Formula & Symmetry & System & Method & Remark & Result \\
\hline
Sc$_{2}$Zn$_{3}$Si & Fmmm, No. 69 & - & vdW-DF3-opt2 & - & density of states within about 0.4 eV of the Fermi level 0.554 states/eV per atom \\
In4Ga2AsSb5 & P3m1 & neutral In vacancy (site 3 of 4), 36-atom cell, from the pure elements & DFT-r2SCAN & doubtful & defect formation energy 2.12 eV \\